Relaxed structures from a DFT study of AlH(CH3)2 adsorbed on Al-terminated Al3Ti(110) precovered with 6.4 I per nm²

They can include metastable forms and reference structures, such as a clean host or a free molecule. Learned potentials proposed many of the starting structures, and made any amorphous part.

A slab (Al67C2H7I9Ti18), relaxed in rev-vdW-DF2 with the first 48 atoms held:
103
Lattice="10.842 0 0 -2.7105 12.9145 0 0 0 27.5" pbc="T T F"
Al 1.355 2.152 6
Al 4.066 2.152 6
Al 6.776 2.152 6
Al 9.487 2.152 6
Al -1.355 6.457 6
Al 1.355 6.457 6
Al 4.066 6.457 6
Al 6.776 6.457 6
Al -1.355 10.762 6
Al 1.355 10.762 6
Al 4.066 10.762 6
Al 6.776 10.762 6
Al 0 0 7.355
Ti 2.711 0 7.355
Al 5.421 0 7.355
Ti 8.132 0 7.355
Ti 0 4.305 7.355
Al 2.71 4.305 7.355
Ti 5.421 4.305 7.355
Al 8.132 4.305 7.355
Al 0 8.61 7.355
Ti 2.711 8.61 7.355
Al 5.421 8.61 7.355
Ti 8.131 8.61 7.355
Al 1.355 2.152 8.71
Al 4.066 2.152 8.71
Al 6.776 2.152 8.71
Al 9.487 2.152 8.71
Al -1.355 6.457 8.71
Al 1.355 6.457 8.71
Al 4.066 6.457 8.71
Al 6.776 6.457 8.71
Al -1.355 10.762 8.71
Al 1.355 10.762 8.71
Al 4.066 10.762 8.71
Al 6.776 10.762 8.71
Ti 0 0 10.066
Al 2.711 0 10.066
Ti 5.421 0 10.066
Al 8.132 0 10.066
Al 0 4.305 10.066
Ti 2.71 4.305 10.066
Al 5.421 4.305 10.066
Ti 8.132 4.305 10.066
Ti 0 8.61 10.066
Al 2.711 8.61 10.066
Ti 5.421 8.61 10.066
Al 8.131 8.61 10.066
Al 6.766 2.139 11.408
Al 9.508 2.141 11.413
Al 1.371 2.157 11.386
Al 4.058 2.155 11.391
Al 1.358 6.45 11.383
Al 4.091 6.468 11.369
Al 6.811 6.488 11.393
Al 4.042 10.746 11.382
Al -1.355 10.781 11.351
Al 1.348 10.762 11.37
Al 6.767 10.769 11.427
Al -1.342 6.456 11.565
Ti 8.134 0.016 12.725
Ti 0.009 4.271 12.722
Ti 2.698 0.045 12.803
Ti 5.439 4.266 12.758
Ti 2.704 8.593 12.841
Ti 8.113 8.645 12.763
Al 5.416 0.026 12.899
Al 2.727 4.274 12.87
Al 5.425 8.631 12.918
Al 0.019 8.653 12.862
Al 10.825 0.029 12.968
Al 8.134 4.314 12.969
Al 3.978 6.424 14.026
Al 6.698 6.421 14.036
Al -1.441 10.722 13.952
Al 1.355 10.804 13.991
Al 4.142 10.923 14.006
Al 1.336 2.233 14.106
Al 1.293 6.397 14.067
Al 6.799 2.138 14.168
Al 9.5 2.135 14.178
Al 4.105 2.166 14.167
Al 6.763 10.782 14.242
Al -0.826 5.049 15.082
I 8.665 7.537 15.478
I 2.952 9.484 15.909
I -0.232 11.84 16.061
I 2.687 2.804 16.438
I 5.142 6.103 16.409
I 6.09 0.976 16.47
H 9.269 4.58 16.525
I 1.126 6.408 16.797
I 9.855 1.46 16.898
I 6.665 10.531 16.851
H 6.633 3.724 17.88
Al 9.232 3.784 18.095
C 7.368 3.93 18.667
H 0.863 3.983 18.921
H 7.184 4.945 19.059
C -0.14 4.171 19.328
H 7.181 3.222 19.492
H -0.172 5.209 19.694
H -0.271 3.514 20.206

A slab (Al67C2H7I9Ti18), relaxed in rev-vdW-DF2 with the first 48 atoms held:
103
Lattice="10.842 0 0 -2.7105 12.9145 0 0 0 27.5" pbc="T T F"
Al 1.355 2.152 6
Al 4.066 2.152 6
Al 6.776 2.152 6
Al 9.487 2.152 6
Al -1.355 6.457 6
Al 1.355 6.457 6
Al 4.066 6.457 6
Al 6.776 6.457 6
Al -1.355 10.762 6
Al 1.355 10.762 6
Al 4.066 10.762 6
Al 6.776 10.762 6
Al 0 0 7.355
Ti 2.711 0 7.355
Al 5.421 0 7.355
Ti 8.132 0 7.355
Ti 0 4.305 7.355
Al 2.71 4.305 7.355
Ti 5.421 4.305 7.355
Al 8.132 4.305 7.355
Al 0 8.61 7.355
Ti 2.711 8.61 7.355
Al 5.421 8.61 7.355
Ti 8.131 8.61 7.355
Al 1.355 2.152 8.71
Al 4.066 2.152 8.71
Al 6.776 2.152 8.71
Al 9.487 2.152 8.71
Al -1.355 6.457 8.71
Al 1.355 6.457 8.71
Al 4.066 6.457 8.71
Al 6.776 6.457 8.71
Al -1.355 10.762 8.71
Al 1.355 10.762 8.71
Al 4.066 10.762 8.71
Al 6.776 10.762 8.71
Ti 0 0 10.066
Al 2.711 0 10.066
Ti 5.421 0 10.066
Al 8.132 0 10.066
Al 0 4.305 10.066
Ti 2.71 4.305 10.066
Al 5.421 4.305 10.066
Ti 8.132 4.305 10.066
Ti 0 8.61 10.066
Al 2.711 8.61 10.066
Ti 5.421 8.61 10.066
Al 8.131 8.61 10.066
Al 6.788 2.154 11.345
Al 1.348 2.142 11.401
Al 4.069 2.143 11.427
Al 9.479 2.154 11.353
Al 4.069 6.449 11.389
Al 1.331 6.463 11.371
Al 9.46 6.488 11.354
Al 1.375 10.745 11.377
Al -1.343 10.791 11.436
Al 4.091 10.756 11.375
Al 6.795 10.767 11.363
Al 6.779 6.472 11.551
Ti 5.445 4.292 12.723
Ti 8.157 0.025 12.8
Ti 0.008 4.307 12.83
Al 8.159 4.352 12.844
Al 0.004 8.628 12.842
Ti 2.745 8.601 12.831
Ti 8.154 8.677 12.754
Al 0.016 0.02 12.915
Al 2.732 4.27 12.916
Al 5.418 8.66 12.858
Ti 2.73 0.009 12.955
Al 5.44 0.063 12.995
Al 6.742 2.26 13.918
Al -1.318 6.489 13.931
Al 9.565 2.225 13.951
Al 1.509 6.484 13.979
Al 1.421 10.785 14
Al 1.356 2.173 14.125
Al 4.215 6.385 14.088
Al 4.114 10.818 14.055
Al 6.809 10.778 14.057
Al 4.113 2.315 14.188
Al -1.34 10.738 14.228
H -0.635 12.591 14.627
Al 6.395 5.013 15.113
I 7.647 7.562 15.441
Al 3.281 0.461 15.809
I 8.122 0.98 15.859
I 1.831 8.934 15.87
I 0.164 5.337 15.996
H 4.08 3.467 16.232
C 4.305 2.386 16.304
I 5.347 10.291 16.441
H 5.376 2.267 16.522
I 4.145 6.247 16.786
I 1.019 1.669 16.852
I -1.568 10.651 16.859
H 2.675 12.563 17.012
H 3.771 2.114 17.228
C 1.596 12.43 17.202
H 1.387 11.364 17.32
I 7.497 4.34 17.388
H 4.075 0.01 18.161

A slab (Al67C2H7I9Ti18), relaxed in rev-vdW-DF2 with the first 48 atoms held:
103
Lattice="10.842 0 0 -2.7105 12.9145 0 0 0 27.5" pbc="T T F"
Al 1.355 2.152 6
Al 4.066 2.152 6
Al 6.776 2.152 6
Al 9.487 2.152 6
Al -1.355 6.457 6
Al 1.355 6.457 6
Al 4.066 6.457 6
Al 6.776 6.457 6
Al -1.355 10.762 6
Al 1.355 10.762 6
Al 4.066 10.762 6
Al 6.776 10.762 6
Al 0 0 7.355
Ti 2.711 0 7.355
Al 5.421 0 7.355
Ti 8.132 0 7.355
Ti 0 4.305 7.355
Al 2.71 4.305 7.355
Ti 5.421 4.305 7.355
Al 8.132 4.305 7.355
Al 0 8.61 7.355
Ti 2.711 8.61 7.355
Al 5.421 8.61 7.355
Ti 8.131 8.61 7.355
Al 1.355 2.152 8.71
Al 4.066 2.152 8.71
Al 6.776 2.152 8.71
Al 9.487 2.152 8.71
Al -1.355 6.457 8.71
Al 1.355 6.457 8.71
Al 4.066 6.457 8.71
Al 6.776 6.457 8.71
Al -1.355 10.762 8.71
Al 1.355 10.762 8.71
Al 4.066 10.762 8.71
Al 6.776 10.762 8.71
Ti 0 0 10.066
Al 2.711 0 10.066
Ti 5.421 0 10.066
Al 8.132 0 10.066
Al 0 4.305 10.066
Ti 2.71 4.305 10.066
Al 5.421 4.305 10.066
Ti 8.132 4.305 10.066
Ti 0 8.61 10.066
Al 2.711 8.61 10.066
Ti 5.421 8.61 10.066
Al 8.131 8.61 10.066
Al 4.048 2.131 11.372
Al 6.755 2.156 11.368
Al 9.47 2.151 11.401
Al -1.355 6.468 11.412
Al 1.367 6.475 11.361
Al 4.05 6.47 11.361
Al 6.754 6.463 11.416
Al -1.331 10.727 11.407
Al 6.752 10.736 11.379
Al 1.383 10.764 11.389
Al 4.066 10.768 11.416
Al 1.356 2.146 11.584
Ti -0.006 4.363 12.713
Ti 8.122 8.564 12.724
Ti 0.002 12.832 12.739
Al 2.719 4.319 12.838
Ti 5.401 4.338 12.825
Ti 2.708 8.635 12.825
Ti 5.45 12.912 12.836
Al 5.422 0.017 12.904
Al 5.423 8.6 12.905
Al 8.13 12.781 12.858
Al 8.116 4.397 12.973
Al -0.021 8.585 12.95
Al 3.858 2.126 13.947
Al 6.858 2.169 13.974
Al 9.685 2.329 13.979
Al 1.266 6.408 13.966
Al 4.116 6.431 13.983
Al 6.814 10.694 14.072
Al 1.331 10.785 14.112
Al 6.782 6.537 14.219
Al 9.472 6.458 14.231
Al -1.366 10.642 14.154
Al 4.073 10.79 14.212
Al 1.108 3.553 14.931
I 1.962 0.876 15.486
I 8.644 0.856 15.935
I 2.662 7.699 15.916
I 5.311 3.087 16.021
H -1.183 6.2 15.959
I 5.756 10.134 16.457
I 2.327 11.671 16.464
I -1.219 10.01 16.687
I 6.626 6.571 16.985
H 8.22 3.468 17.19
I 1.585 4.242 17.364
Al 9.215 5.817 17.596
C 8.739 3.962 18.022
H 9.588 3.333 18.324
H 0.105 7.545 18.444
H 8.025 4.003 18.863
C -0.781 7.048 18.867
H -1.467 7.834 19.215
H -0.453 6.469 19.746

A slab (Al67C2H7I9Ti18), relaxed in rev-vdW-DF2 with the first 48 atoms held:
103
Lattice="10.842 0 0 -2.7105 12.9145 0 0 0 27.5" pbc="T T F"
Al 1.355 2.152 6
Al 4.066 2.152 6
Al 6.776 2.152 6
Al 9.487 2.152 6
Al -1.355 6.457 6
Al 1.355 6.457 6
Al 4.066 6.457 6
Al 6.776 6.457 6
Al -1.355 10.762 6
Al 1.355 10.762 6
Al 4.066 10.762 6
Al 6.776 10.762 6
Al 0 0 7.355
Ti 2.711 0 7.355
Al 5.421 0 7.355
Ti 8.132 0 7.355
Ti 0 4.305 7.355
Al 2.71 4.305 7.355
Ti 5.421 4.305 7.355
Al 8.132 4.305 7.355
Al 0 8.61 7.355
Ti 2.711 8.61 7.355
Al 5.421 8.61 7.355
Ti 8.131 8.61 7.355
Al 1.355 2.152 8.71
Al 4.066 2.152 8.71
Al 6.776 2.152 8.71
Al 9.487 2.152 8.71
Al -1.355 6.457 8.71
Al 1.355 6.457 8.71
Al 4.066 6.457 8.71
Al 6.776 6.457 8.71
Al -1.355 10.762 8.71
Al 1.355 10.762 8.71
Al 4.066 10.762 8.71
Al 6.776 10.762 8.71
Ti 0 0 10.066
Al 2.711 0 10.066
Ti 5.421 0 10.066
Al 8.132 0 10.066
Al 0 4.305 10.066
Ti 2.71 4.305 10.066
Al 5.421 4.305 10.066
Ti 8.132 4.305 10.066
Ti 0 8.61 10.066
Al 2.711 8.61 10.066
Ti 5.421 8.61 10.066
Al 8.131 8.61 10.066
Al 1.353 2.139 11.341
Al 4.084 6.452 11.339
Al 9.493 2.139 11.352
Al 4.062 2.164 11.425
Al 6.779 2.169 11.426
Al 1.367 6.45 11.412
Al 6.753 6.476 11.391
Al 9.477 6.452 11.419
Al -1.336 10.756 11.414
Al 1.382 10.768 11.351
Al 4.073 10.772 11.355
Al 6.772 10.753 11.386
Ti 0.007 4.297 12.69
Ti 8.137 0.04 12.845
Ti 5.428 4.324 12.797
Ti 2.701 8.595 12.815
Al 5.401 8.615 12.801
Al -2.698 12.908 12.837
Ti 2.746 0.03 12.872
Al 2.707 4.317 12.881
Al 8.155 4.294 12.915
Ti 8.139 8.616 12.854
Al 5.444 0.1 13.019
Al -0.02 8.523 13.061
Al 3.982 6.53 13.934
Al 1.322 10.737 13.926
Al 1.364 2.197 13.963
Al 9.475 2.17 14.011
Al 6.904 6.484 14.015
Al 6.841 10.742 14.015
Al 4.074 10.793 13.959
Al -1.319 10.81 14.147
Al 4.115 2.316 14.185
Al -1.288 6.317 14.208
Al 1.353 6.326 14.218
Al 6.803 2.238 14.251
H 2.086 0.468 14.52
Al 3.56 0.066 15.608
I 5.329 5.379 15.867
I 7.14 8.723 15.89
I 2.71 9.364 15.879
I 5.627 12.197 15.916
C 3.555 2.273 16.213
H 3.075 3.271 16.162
I 0.022 2.264 16.324
I 9.057 5.858 16.728
H 2.783 1.705 16.777
I 1.837 5.896 16.792
I -1.287 11.399 16.801
H 4.437 2.359 16.861
I 7.132 2.489 16.895
H 3.036 12.691 17.027
C 1.961 12.543 17.189
H 1.787 11.518 17.534
H 4.363 0.314 17.996

A slab (Al67C2H7I9Ti18), relaxed in rev-vdW-DF2 with the first 48 atoms held:
103
Lattice="10.842 0 0 -2.7105 12.9145 0 0 0 27.5" pbc="T T F"
Al 1.355 2.152 6
Al 4.066 2.152 6
Al 6.776 2.152 6
Al 9.487 2.152 6
Al -1.355 6.457 6
Al 1.355 6.457 6
Al 4.066 6.457 6
Al 6.776 6.457 6
Al -1.355 10.762 6
Al 1.355 10.762 6
Al 4.066 10.762 6
Al 6.776 10.762 6
Al 0 0 7.355
Ti 2.711 0 7.355
Al 5.421 0 7.355
Ti 8.132 0 7.355
Ti 0 4.305 7.355
Al 2.71 4.305 7.355
Ti 5.421 4.305 7.355
Al 8.132 4.305 7.355
Al 0 8.61 7.355
Ti 2.711 8.61 7.355
Al 5.421 8.61 7.355
Ti 8.131 8.61 7.355
Al 1.355 2.152 8.71
Al 4.066 2.152 8.71
Al 6.776 2.152 8.71
Al 9.487 2.152 8.71
Al -1.355 6.457 8.71
Al 1.355 6.457 8.71
Al 4.066 6.457 8.71
Al 6.776 6.457 8.71
Al -1.355 10.762 8.71
Al 1.355 10.762 8.71
Al 4.066 10.762 8.71
Al 6.776 10.762 8.71
Ti 0 0 10.066
Al 2.711 0 10.066
Ti 5.421 0 10.066
Al 8.132 0 10.066
Al 0 4.305 10.066
Ti 2.71 4.305 10.066
Al 5.421 4.305 10.066
Ti 8.132 4.305 10.066
Ti 0 8.61 10.066
Al 2.711 8.61 10.066
Ti 5.421 8.61 10.066
Al 8.131 8.61 10.066
Al 1.367 10.774 11.343
Al 1.339 2.147 11.358
Al 4.068 2.149 11.418
Al 6.795 2.141 11.374
Al 9.488 2.146 11.367
Al 1.361 6.441 11.352
Al 4.059 6.452 11.365
Al 6.777 6.47 11.407
Al -1.355 10.754 11.414
Al 4.057 10.775 11.374
Al 6.765 10.751 11.429
Al -1.347 6.473 11.46
Ti 5.417 4.334 12.713
Ti 2.729 8.588 12.711
Ti 0.014 4.334 12.817
Al 0.053 8.601 12.824
Ti 5.399 12.901 12.827
Al 5.399 0.015 12.944
Al 2.729 4.326 12.881
Al 8.116 4.316 12.936
Ti 8.15 8.57 12.854
Ti -0.004 12.894 12.862
Al 8.095 12.905 12.884
Al 5.44 8.592 13.038
Al 1.431 2.09 13.96
Al 9.501 2.165 13.983
Al 6.679 2.274 13.989
Al 1.325 6.472 14.034
Al 1.38 10.719 13.997
Al 4.069 6.419 14.055
Al -1.389 10.742 14.075
Al 4.088 10.751 14.055
Al 4.076 2.243 14.203
Al 6.717 6.416 14.195
Al 6.752 10.745 14.236
Al 9.454 6.295 14.303
I 7.935 0.899 15.885
H 9.232 5.621 15.939
I -1.226 8.645 15.908
I 0.299 3.314 16.028
I -0.775 12.559 15.992
I 2.582 6.531 16.423
I 2.653 10.688 16.392
I 4.28 2.613 16.779
I 6.384 6.596 16.949
I 6.583 10.61 16.864
H 7.446 3.259 17.642
Al 8.765 5.504 17.614
C 8.193 3.749 18.282
H 0.034 6.865 18.328
H 9.017 3.045 18.472
C -0.953 6.643 18.762
H -1.429 7.606 19.006
H 7.702 3.946 19.252
H -0.782 6.106 19.71

A slab (Al67C2H7I9Ti18), relaxed in rev-vdW-DF2 with the first 48 atoms held:
103
Lattice="10.842 0 0 -2.7105 12.9145 0 0 0 27.5" pbc="T T F"
Al 1.355 2.152 6
Al 4.066 2.152 6
Al 6.776 2.152 6
Al 9.487 2.152 6
Al -1.355 6.457 6
Al 1.355 6.457 6
Al 4.066 6.457 6
Al 6.776 6.457 6
Al -1.355 10.762 6
Al 1.355 10.762 6
Al 4.066 10.762 6
Al 6.776 10.762 6
Al 0 0 7.355
Ti 2.711 0 7.355
Al 5.421 0 7.355
Ti 8.132 0 7.355
Ti 0 4.305 7.355
Al 2.71 4.305 7.355
Ti 5.421 4.305 7.355
Al 8.132 4.305 7.355
Al 0 8.61 7.355
Ti 2.711 8.61 7.355
Al 5.421 8.61 7.355
Ti 8.131 8.61 7.355
Al 1.355 2.152 8.71
Al 4.066 2.152 8.71
Al 6.776 2.152 8.71
Al 9.487 2.152 8.71
Al -1.355 6.457 8.71
Al 1.355 6.457 8.71
Al 4.066 6.457 8.71
Al 6.776 6.457 8.71
Al -1.355 10.762 8.71
Al 1.355 10.762 8.71
Al 4.066 10.762 8.71
Al 6.776 10.762 8.71
Ti 0 0 10.066
Al 2.711 0 10.066
Ti 5.421 0 10.066
Al 8.132 0 10.066
Al 0 4.305 10.066
Ti 2.71 4.305 10.066
Al 5.421 4.305 10.066
Ti 8.132 4.305 10.066
Ti 0 8.61 10.066
Al 2.711 8.61 10.066
Ti 5.421 8.61 10.066
Al 8.131 8.61 10.066
Al 1.343 2.152 11.413
Al 4.065 2.186 11.395
Al 6.785 2.167 11.361
Al 9.475 2.169 11.369
Al -1.34 6.446 11.374
Al 1.355 6.457 11.379
Al 4.049 6.469 11.376
Al 6.777 6.457 11.434
Al -1.357 10.729 11.398
Al 4.08 10.745 11.368
Al 6.771 10.749 11.365
Al 1.367 10.761 11.402
Ti 2.713 -0.001 12.703
Ti 8.131 0.001 12.704
Ti -0.017 4.265 12.84
Ti 5.394 4.295 12.844
Ti 2.726 8.646 12.84
Ti 8.159 8.62 12.846
Al 10.831 0.025 12.929
Al 2.677 4.281 12.912
Al 8.098 4.294 12.924
Al 0.033 8.63 12.911
Al 5.455 8.617 12.921
Al 2.719 12.885 12.939
Al 6.749 2.108 14.022
Al 4.121 6.398 13.995
Al 1.351 6.453 14
Al 9.437 6.512 13.994
Al 6.799 10.802 14.03
Al 4.018 2.005 14.052
Al 9.495 2.13 14.071
Al 4.056 10.776 14.058
Al -1.298 10.931 14.05
Al 1.35 2.068 14.208
Al 1.361 10.827 14.182
Al 6.779 6.455 14.263
I 4.463 3.664 16.035
I -0.184 5.178 15.987
I 2.892 7.727 15.966
I -1.828 9.253 15.982
I 8.048 2.094 16.39
I 5.462 10.845 16.392
I 1.092 1.391 16.718
I 1.571 11.612 16.734
I 6.771 6.463 16.879
H 0.61 8.414 18.013
Al 1.018 9.695 18.913
H 3.59 9.265 19.023
H -1.282 10.903 19.016
C 2.827 9.681 19.701
C -0.45 10.734 19.719
H 3.161 10.687 20
H -0.116 11.72 20.081
H 2.838 9.057 20.612
H -0.867 10.196 20.587

A slab (Al67C2H7I9Ti18), relaxed in rev-vdW-DF2 with the first 48 atoms held:
103
Lattice="10.842 0 0 -2.7105 12.9145 0 0 0 30" pbc="T T F"
Al 1.355 2.152 6
Al 4.066 2.152 6
Al 6.776 2.152 6
Al 9.487 2.152 6
Al -1.355 6.457 6
Al 1.355 6.457 6
Al 4.066 6.457 6
Al 6.776 6.457 6
Al -1.355 10.762 6
Al 1.355 10.762 6
Al 4.066 10.762 6
Al 6.776 10.762 6
Al 0 0 7.355
Ti 2.711 0 7.355
Al 5.421 0 7.355
Ti 8.132 0 7.355
Ti 0 4.305 7.355
Al 2.71 4.305 7.355
Ti 5.421 4.305 7.355
Al 8.132 4.305 7.355
Al 0 8.61 7.355
Ti 2.711 8.61 7.355
Al 5.421 8.61 7.355
Ti 8.131 8.61 7.355
Al 1.355 2.152 8.71
Al 4.066 2.152 8.71
Al 6.776 2.152 8.71
Al 9.487 2.152 8.71
Al -1.355 6.457 8.71
Al 1.355 6.457 8.71
Al 4.066 6.457 8.71
Al 6.776 6.457 8.71
Al -1.355 10.762 8.71
Al 1.355 10.762 8.71
Al 4.066 10.762 8.71
Al 6.776 10.762 8.71
Ti 0 0 10.066
Al 2.711 0 10.066
Ti 5.421 0 10.066
Al 8.132 0 10.066
Al 0 4.305 10.066
Ti 2.71 4.305 10.066
Al 5.421 4.305 10.066
Ti 8.132 4.305 10.066
Ti 0 8.61 10.066
Al 2.711 8.61 10.066
Ti 5.421 8.61 10.066
Al 8.131 8.61 10.066
Al 1.343 2.153 11.412
Al 4.066 2.186 11.398
Al 6.784 2.166 11.361
Al 9.475 2.169 11.369
Al -1.339 6.446 11.375
Al 1.355 6.458 11.376
Al 4.05 6.47 11.375
Al 6.776 6.457 11.435
Al -1.355 10.728 11.399
Al 4.078 10.745 11.368
Al 6.769 10.748 11.361
Al 1.367 10.761 11.414
Ti 2.711 -0.001 12.706
Ti 8.132 0 12.704
Ti -0.016 4.267 12.839
Ti 5.394 4.296 12.847
Ti 2.728 8.648 12.84
Ti 8.16 8.62 12.846
Al 10.832 0.029 12.932
Al 2.677 4.279 12.915
Al 8.1 4.298 12.927
Al 0.035 8.637 12.914
Al 5.454 8.617 12.925
Al 2.72 12.888 12.934
Al 6.75 2.109 14.021
Al 4.114 6.399 13.997
Al 1.355 6.457 13.995
Al 9.44 6.515 13.998
Al 6.803 10.807 14.022
Al 4.016 1.998 14.057
Al 9.496 2.134 14.067
Al 4.059 10.783 14.067
Al -1.307 10.92 14.06
Al 1.349 2.07 14.206
Al 1.362 10.847 14.213
Al 6.777 6.46 14.265
I 4.488 3.663 16.028
I -0.18 5.163 15.988
I 2.888 7.752 15.98
I -1.76 9.25 16.031
I 8.058 2.067 16.388
I 5.5 10.821 16.393
I 1.121 1.399 16.72
I 1.602 11.49 16.741
I 6.764 6.468 16.882
H 4.495 8.81 19.127
H 3.732 12.009 19.451
H 2.865 8.307 19.603
C 3.86 8.584 19.998
H 4.26 7.684 20.49
C 4.001 11.929 20.517
H 5.075 12.174 20.588
H 3.461 12.713 21.068
Al 3.681 10.121 21.208
H 3.267 9.892 22.734

A slab (Al66I9Ti18), relaxed in rev-vdW-DF2 with the first 48 atoms held:
93
Lattice="10.842 0 0 -2.7105 12.9145 0 0 0 27.5" pbc="T T F"
Al 1.355 2.152 6
Al 4.066 2.152 6
Al 6.776 2.152 6
Al 9.487 2.152 6
Al -1.355 6.457 6
Al 1.355 6.457 6
Al 4.066 6.457 6
Al 6.776 6.457 6
Al -1.355 10.762 6
Al 1.355 10.762 6
Al 4.066 10.762 6
Al 6.776 10.762 6
Al 0 0 7.355
Ti 2.711 0 7.355
Al 5.421 0 7.355
Ti 8.132 0 7.355
Ti 0 4.305 7.355
Al 2.71 4.305 7.355
Ti 5.421 4.305 7.355
Al 8.132 4.305 7.355
Al 0 8.61 7.355
Ti 2.711 8.61 7.355
Al 5.421 8.61 7.355
Ti 8.131 8.61 7.355
Al 1.355 2.152 8.71
Al 4.066 2.152 8.71
Al 6.776 2.152 8.71
Al 9.487 2.152 8.71
Al -1.355 6.457 8.71
Al 1.355 6.457 8.71
Al 4.066 6.457 8.71
Al 6.776 6.457 8.71
Al -1.355 10.762 8.71
Al 1.355 10.762 8.71
Al 4.066 10.762 8.71
Al 6.776 10.762 8.71
Ti 0 0 10.066
Al 2.711 0 10.066
Ti 5.421 0 10.066
Al 8.132 0 10.066
Al 0 4.305 10.066
Ti 2.71 4.305 10.066
Al 5.421 4.305 10.066
Ti 8.132 4.305 10.066
Ti 0 8.61 10.066
Al 2.711 8.61 10.066
Ti 5.421 8.61 10.066
Al 8.131 8.61 10.066
Al 4.037 2.132 11.37
Al 6.755 2.159 11.37
Al 9.474 2.152 11.386
Al 6.765 6.447 11.388
Al 1.365 6.47 11.384
Al 4.054 6.466 11.374
Al 9.482 6.456 11.383
Al -1.319 10.73 11.4
Al 6.76 10.743 11.404
Al 1.386 10.766 11.391
Al 4.059 10.783 11.409
Al 1.352 2.147 11.594
Ti -0.009 4.358 12.725
Ti 8.129 8.586 12.72
Ti 0.022 12.842 12.749
Ti 5.404 4.327 12.841
Ti 2.715 8.637 12.829
Ti 5.462 12.911 12.836
Al 5.44 0.008 12.909
Al 2.716 4.316 12.868
Al 8.119 4.355 12.889
Al -0.011 8.626 12.936
Al 5.429 8.632 12.922
Al 8.142 12.799 12.887
Al 3.981 2.131 13.954
Al 6.859 2.157 13.998
Al 9.671 2.289 13.97
Al 1.259 6.427 14.006
Al 4.133 6.442 13.999
Al 6.78 6.517 14.112
Al 9.476 6.474 14.102
Al -1.359 10.698 14.147
Al 1.343 10.785 14.137
Al 6.804 10.708 14.151
Al 4.101 10.779 14.183
Al 0.978 3.604 15.021
I 2.11 0.979 15.524
I 5.387 3.304 16.038
I 2.707 7.609 15.989
I 8.682 0.965 16.071
I 2.671 11.645 16.417
I 8.158 6.154 16.49
I 6.114 9.851 16.558
I -0.849 10 16.631
I 1.085 4.2 17.493
